Calculations on the ligand-dissociation step Ru(cyclo[CH2CHCHCHCHCH])(C6H6)* ⟶ Ru(C6H6)* + cyclo[CH2CHCHCHCHCH]* at the Ru(10-15) surface with optB88-vdW//rev-vdW-DF2 (remark: the same calculation in rev-vdW-DF2 missed its lab check) yield an energy barrier for the surface reaction from the adsorbed initial state of 0.38 eV. Calculations on the loss of one H atom from adsorbed MoHO2Br to the Mo(110) surface, leaving MoO2Br* and H* with RPBE//rev-vdW-DF2 yield an energy barrier for the surface reaction from the adsorbed initial state of 0.42 eV.